{"compound": "P1 Pt1 Sc1(001) surface", "space_group": "Pnma, no. 62", "system": "terminated by Pt over P", "method": "r²SCAN", "surface energy per unit area [J/m^2]": 1.6}
{"compound": "β-silver vanadium trioxide", "space_group": "Cm, no. 8", "system": "H interstitial defect", "method": "HSE06", "charge-state transition level (+1/0) referenced to the VBM [eV]": 1.20, "charge-state transition level (+1/0) under the CBM [eV]": 1.65}
{"compound": "La1 Se3 Yb1(010) surface", "space_group": "Cmcm, no. 63", "system": "terminated by half a plane of La over 2 Se", "method": "r2SCAN+rVV10", "surface energy per unit area [J/m^2]": 1.0}
{"compound": "bcc elemental sodium(211) surface", "system": "terminated by Na over Na", "method": "r²SCAN", "outward displacement of the outermost Na atoms relative to the slab centre [Å]": -0.12}